Computed values

We ran optB88-vdW on W substituting for Cd in CdO (Fm-3m) (1 in 16) and found that its average DOS within approximately ±0.4 eV of the Fermi level is 0.175 states/eV per atom.
We ran r2SCAN on As replacing Te (As(Te)) in SnSTe (I4_1md) (substituted fraction x = 1/8) and found that its average DOS within approximately ±0.4 eV of the Fermi level is 0.297 states/eV per atom.